DFT results

| Formula | Symmetry | Method | Total magnetic moment per atom [μ_B/atom] |
|---|---|---|---|
| HfZr3Sn4O12 | P1 | HSEsol | 0.00 |